* NaPb2BiBr8 (space group P2/m): r²SCAN+rVV10 distance to the next valence band 0.33 eV
* AuCoNa₂H₆ (space group P-3m1): r²SCAN distance to the next valence band 0.00 eV
* Ti2OsPtSb2 (space group I-42d): r²SCAN distance to the next valence band 0.00 eV
* Se (space group P2₁2₁2₁): r²SCAN+rVV10 distance to the next valence band 0.00 eV
* BaAg2(CO3)2 (space group P-3): r²SCAN+rVV10 distance to the next valence band 0.00 eV
* AuCsSe (space group Cmcm): r²SCAN+rVV10 distance to the next valence band 1.20 eV
* SnAgF₅ (space group C2/c): r²SCAN distance to the next valence band 0.00 eV
* Rb2HfBr4F2 (space group C2/m): r²SCAN+rVV10 distance to the next valence band 0.19 eV
* ordered Mg₀.₅Hg₀.₅S (space group Cm): r²SCAN distance to the next valence band 0.00 eV
* LuCuS2 (space group P3m1): r²SCAN distance to the next valence band 0.00 eV
* C₁₂H₁₀O₄ (space group P-1): r²SCAN+rVV10 distance to the next valence band 0.20 eV
* CaC₂-III: r²SCAN distance to the next valence band 0.12 eV
* BiCaO₃ (space group C2/c): r²SCAN distance to the next valence band 0.02 eV
* K2InCl5·H2O (space group Pnma): r²SCAN distance to the next valence band 0.00 eV
* Li2TlSb (space group Fm-3m): r²SCAN distance to the next valence band 0.94 eV
* DyPrRb₂Te₄ (space group P2/m): r²SCAN+rVV10 distance to the next valence band 0.00 eV